Task: estimate the DFT-PBE result for the Hf2TiMoC4(010) surface (No. 12) (7.9 Å film).
Answer: theoretical electronic band gap 0.00 eV